1. Ir4FeMg2Ge3 (P-4m2, No. 115): PBEsol+SOC calculated bandgap 0.00 eV
2. AlBNP (C2/m, No. 12), at 15 GPa: revM06 calculated bandgap 3.31 eV
3. Pd2NiSn (P4/mmm): GAM calculated bandgap 0.00 eV
4. Au4Li3NaBr8 (R-3m, No. 166), +2.4% biaxial strain in the (0001) plane, other dimensions held: PBEsol calculated bandgap 2.55 eV
5. In3Ir4Fe (P4/mmm, No. 123), on the lattice of FeIr4Al3: PBEsol+DMFT calculated bandgap 0.00 eV
6. La6GeAs2 (Amm2, No. 38): HSE06 calculated bandgap 0.00 eV
7. SnSc4SiS2 (I-4m2, No. 119): PBEsol+U+SOC calculated bandgap 0.00 eV
8. wurtzite ZnPo: r2SCAN+SOC calculated bandgap 0.00 eV
9. InTi2N (R-3m, No. 166): HSE06 calculated bandgap 0.00 eV [expt.: InTi2N (Cr2AlC type, P63/mmc): band gap 0 eV (a metal, no gap)]
10. Zn2HgBeTe2Se2 (P1, No. 1): HSE06 calculated bandgap 1.88 eV
11. La2YBiTe2 (Imm2): HSE06 calculated bandgap 0.00 eV
12. Mg2ZrSiO6 (R3): PBEsol calculated bandgap 4.56 eV
13. CSe2 (P42/mnm), at 3 GPa: HSE06 calculated bandgap 1.96 eV
14. MnK2GeF6 (R-3, No. 148), +2% biaxial strain in the (0001) plane: GW (G0W0@HSE06) calculated bandgap 5.79 eV
15. Al3Ga3In2P8 (P3m1, No. 156): HSE06 calculated bandgap 1.91 eV
16. Y3MgLi2S6 (C2/m, No. 12), +0.75% shear strain between [001] and [010]: r2SCAN calculated bandgap 0.00 eV
17. InYAl2N4 (P3m1), +3% biaxial strain in the (0001) plane, other dimensions held: evGW@r2SCAN calculated bandgap 2.43 eV
18. PdRu3Ti8 (P4/mmm, No. 123): HSE06 calculated bandgap 0.00 eV
19. Ni5Mn (P-62m, No. 189), -2.25% biaxial strain in the (0001) plane: HSE12s calculated bandgap 0.00 eV
20. ZrZnPbAl (Pmmm), -1.6% biaxial strain in the (001) plane: LDA (VWN) calculated bandgap 0.00 eV
21. C3H6NSb (C2/c), at 4 GPa: HSE06+D3(BJ) calculated bandgap 4.10 eV
22. FeNi3 (I4/mmm, No. 139): HSE06 calculated bandgap 0.00 eV
23. GaNa2H5 (P4/mmm, No. 123): N12 calculated bandgap 0.54 eV
24. AsOF (P2_1, No. 4), -0.5% biaxial strain in the (010) plane: rev-vdW-DF2 calculated bandgap 3.70 eV
25. TaSbRh6 (P4/mmm, No. 123), -3.6% uniaxial strain along [110]: HSE06 calculated bandgap 0.00 eV
26. Ga5InTe3Se3 (Cm, No. 8), +1% biaxial strain in the (001) plane: vdW-DF-cx calculated bandgap 1.07 eV
27. Be3MgGe4P8 (C2, No. 5), -2.25% biaxial strain in the (001) plane: HSE12 calculated bandgap 1.69 eV
28. Na2MgIBr3 (Immm), at 1.5 GPa: LDA calculated bandgap 2.89 eV
29. SnGa2Cu2 (P-3m1, No. 164): HSE06 calculated bandgap 0.00 eV
30. Rb2TeCl4Br2 (I4/mmm, No. 139): HSE06 calculated bandgap 2.97 eV
31. CuCo3CaB (P6/mmm, No. 191), +1.5% biaxial strain in the (0001) plane: PBEsol calculated bandgap 0.00 eV
32. SiSe2 (Ibam, No. 72), at 2 GPa: DSH calculated bandgap 2.85 eV [expt.: SiSe2 (phase not stated) at ambient pressure: band gap 2.4 eV]